{"compound": "PSBr", "space_group": "P2_1/c", "method": "hybrid DFT (HSE06)", "theoretical band gap [eV]": 3.2}
{"compound": "full-Heusler ScNi2In", "method": "DFT-PBEsol", "theoretical band gap [eV]": 0.0}
{"compound": "Ta5NiH4", "space_group": "P-4m2", "method": "DFT (r2SCAN)", "theoretical band gap [eV]": 0.0}
{"compound": "Rb2OTe", "space_group": "P31m", "method": "hybrid DFT (HSE06)", "theoretical band gap [eV]": 3.2}